First-principles data

With r2SCAN+SOC, we obtain for Ga substituting for Au (site 2 of 3) in Sr2Au4InSn3 [C222] (1 in 12) (remark: doubtful: it includes the strain energy of another functional's geometry) a substitution energy of 0.26 eV. Calculations on a substitutional arsenic impurity at the selenium site (AsSe) (site 2 of 4) in Cd5Hg3S4Se4 [R3m] (1/12 substitution) with PET-MAD-S 1.6 (machine-learned potential) yield a substitution energy of 1.26 eV. Calculations on a substitutional molybdenum impurity at the gold site (MoAu) in B11 TiAu [P4/nmm] (1/16 substitution) with rev-vdW-DF2 (remark: doubtful: it includes the strain energy of another functional's geometry) yield a substitution energy of 1.92 eV. Calculations on a substitutional aluminum impurity at the silicon site (AlSi) (site 2 of 4) in ordered Sn0.4Ge0.2Si0.4 [P1] (1/12 substitution) with PBEsol (remark: doubtful) yield a substitution energy of 0.32 eV. With vdW-DF2, we obtain for a substitutional silicon impurity at the germanium site (SiGe) in SrMgIrGe2 [I-4m2] (1/10 substitution) (remark: doubtful: it includes the strain energy of another functional's geometry) a substitution energy of -0.14 eV. With PBEsol, we obtain for a substitutional tin impurity at the aluminum site (SnAl) (site 1 of 3) in FeAl6 [Cmcm] (1/24 substitution) a substitution energy of 0.96 eV. Calculations on a substitutional silver impurity at the indium site (AgIn) in Pd9In2Sb [P4/mmm] (1/8 substitution) with PET-OMat-S (machine-learned potential) yield a substitution energy of 1.74 eV. Calculations on a substitutional tin impurity at the silicon site (SnSi) in wurtz-stannite Cu2CdSiSe4 (1/4 substitution) with PET-OMAD-S (machine-learned potential) yield a substitution energy of 0.36 eV. Calculations on a substitutional phosphorus impurity at the sulfur site (PS) in Pd2InS3 [P-3m1] (1/18 substitution) with SCAN+rVV10 (remark: doubtful: it includes the strain energy of another functional's geometry) yield a substitution energy of 0.33 eV. Calculations on In substituting for Ge (site 1 of 2) in GeS2 [Fdd2] (1 in 12) with r2SCAN yield a substitution energy of 0.71 eV. With r2SCAN, we obtain for a substitutional gold impurity at the silver site (AuAg) in AgGa6Sn [P4/mmm] (1/4 substitution) a substitution energy of -0.30 eV. With r2SCAN+SOC, we obtain for Sn substituting for Pt in B20 PtAl [P213] (1 in 16) (remark: doubtful: it includes the strain energy of another functional's geometry) a substitution energy of 3.89 eV. With HSE06, we obtain for a substitutional tin impurity at the indium site (SnIn) in Y2ScInN4 [C2/m] (1/4 substitution) a substitution energy of 1.22 eV. With optPBE-vdW, we obtain for Se substituting for O in Ti3Cu3O [Fd-3m] (1 in 4) (remark: doubtful: it includes the strain energy of another functional's geometry) a substitution energy of 5.33 eV. With r2SCAN+rVV10, we obtain for a substitutional scandium impurity at the indium site (ScIn) in Bi2Te3-type In2Te3 [R-3m] (1/14 substitution) a substitution energy of -2.30 eV. With r2SCAN, we obtain for a substitutional zirconium impurity at the scandium site (ZrSc) in YScAl4 [F-43m] (1/8 substitution) (remark: doubtful) a substitution energy of -0.18 eV. Calculations on a substitutional oxygen impurity at the nitrogen site (ON) (6-fold site) in SrN [C2/m] (1/16 substitution) with HSE06 (remark: doubtful: it includes the strain energy of another functional's geometry) yield a substitution energy of -4.54 eV. Calculations on a substitutional sulfur impurity at the oxygen site (SO) in Sc3GaO [Pm-3m] (1/7 substitution) with r2SCAN+D3(BJ) (remark: doubtful: it includes the strain energy of another functional's geometry) yield a substitution energy of 4.09 eV. Calculations on a substitutional gold impurity at the zinc site (AuZn) in Ti2ZnSb3 [P-4m2] (1/4 substitution) with PET-OMAD-S (machine-learned potential) yield a substitution energy of 0.08 eV. Calculations on a substitutional germanium impurity (GeFe) in fcc Fe (1/27 substitution) with BEEF-vdW yield a substitution energy of -0.71 eV. Calculations on a substitutional vanadium impurity at the titanium site in NiAs-type TiSe (1/18 substitution) with r2SCAN yield a substitution energy of 1.31 eV. With PBEsol, we obtain for F substituting for O (6-fold site) in Cs2CaCd2O4 [C2/m] (1 in 12) a substitution energy of -1.06 eV. With r2SCAN+SOC, we obtain for a substitutional hafnium impurity at the scandium site (HfSc) (10-fold site) in Sc3Pd2 [R-3] (1/18 substitution) a substitution energy of 0.57 eV. Calculations on Au substituting for Ag (site 1 of 2) in Pt3Ag4 [R3] (1 in 16) with PBEsol yield a substitution energy of -0.07 eV. With TM, we obtain for a substitutional silver impurity at the nickel site (AgNi) in Hf2TiNi4Si4 [Immm] (1/12 substitution) (remark: doubtful: it includes the strain energy of another functional's geometry) a substitution energy of 2.23 eV. Calculations on a substitutional germanium impurity at the aluminum site (GeAl) (site 1 of 2) in IrAl3 [Pnma] (1/24 substitution) with r2SCAN (remark: doubtful) yield a substitution energy of 1.76 eV. Calculations on a substitutional cadmium impurity at the indium site (CdIn) in Ba2AuInO4 [P4/mmm] (1/4 substitution) with r2SCAN+rVV10 yield a substitution energy of 2.79 eV. With r2SCAN, we obtain for a substitutional vanadium impurity at the tantalum site in TaNb2AlB8 [P6/mmm] (1/4 substitution) a substitution energy of -0.20 eV. With LDA, we obtain for W substituting for Nb (3-fold site) in LiBa5Nb4O15 [R-3m] (1 in 4) (remark: doubtful: it includes the strain energy of another functional's geometry) a substitution energy of 1.45 eV. With PBEsol, we obtain for Ga substituting for Al (next to 8 Al, 3 Mo and 1 W) in WMo2Al8 [C2/m] (1 in 24) a substitution energy of 0.16 eV. With PET-OMat-S (machine-learned potential), we obtain for a substitutional boron impurity at the gallium site (BGa) in zinc-blende GaN (1/16 substitution) a substitution energy of 0.25 eV. Calculations on a substitutional silicon impurity at the aluminum site (Si_Al) in Zr2VAl3 [R-3m] (1/12 substitution) with PBEsol yield a substitution energy of -0.64 eV.